Computed values

formula, system, theory, remark, quadrupole coupling C_Q of ¹⁷O [MHz]
"amorphous mixed oxide of indium, gallium and zinc in the atomic proportions 1:1:2", "O atom (bonded to 2 Ga and 2 Zn at 1.86 to 2.14 Å), sample 3, generated by quenching, no defect introduced", LAK on r²SCAN geometries, such values missed their lab check; a learned potential made the glass, 3.06